Simulation summary

| formula | functional | result |
|---|---|---|
| chemisorbed O on 1 ML of Ir on Pd-covered Cu(111) strained by +4.2% | r2SCAN (VASP, free layers: 2, k points: 12, layers: 4) | oxygen adsorption energy (θ = 1/4 ML) -2.15 eV; work function change at 1/4 ML 0.25 eV |
| oxygen on a monolayer of Y on Sc on Y(0001) at -2% strain | the mean of r2SCAN and BEEF-vdW | oxygen adsorption energy (θ = 1/4 ML) -6.21 eV; energy to exchange the top two layers with adsorbed oxygen -0.15 eV per atom |
| atomic oxygen on a -2% strained Re(0001) surface | r2SCAN (VASP, free layers: 3, k points: 12, layers: 7) | oxygen adsorption energy (θ = 1/4 ML) -3.52 eV; adsorption energy E_ads of the O added between 1/4 and 1/2 ML -3.49 eV |
| O adsorbed on monolayer Rh on Ag(111) | RPA (VASP) | oxygen adsorption energy (θ = 1/4 ML) -2.68 eV |
| oxygen on a monolayer of Re on Pd(111) at +4% strain | the mean of r2SCAN and BEEF-vdW | oxygen adsorption energy (θ = 1/4 ML) -4.06 eV; adsorption energy E_ads of the O added between 1/4 and 1/2 ML -3.69 eV; energy to exchange the top two layers with adsorbed oxygen 0.61 eV per atom |
| O/Ru/Rh/Ru(0001) at -2% strain | BEEF-vdW (VASP, free layers: 3, k points: 12, layers: 7) | oxygen adsorption energy (θ = 1/4 ML) -2.72 eV |
| oxygen on Pd(111) at +10% strain | HSE06 (our DFT code, free layers: 2, k points: 12, layers: 4) | oxygen adsorption energy (θ = 1/4 ML) -0.95 eV; work function change at 1/4 ML 0.76 eV |
| O/Ir/Ru/Ir(111) at +1% strain | HSE06 (VASP, free layers: 2, layers: 4) | oxygen adsorption energy (θ = 1/4 ML) -1.39 eV; work function change at 1/4 ML 0.35 eV |